Calculated properties

According to DFT (r2SCAN), C on Si's site next to C on Si's site in beta-Si3N4 in P63/m (charge -2, atom: N with 2 C at 1.45 Å and 1 Si at 1.79 Å, 1.5 Å from the defect) has a Bader charge of N (ground state) of -1.46 e and a change in the Bader charge of N (from the perfect crystal) of 0.85 e.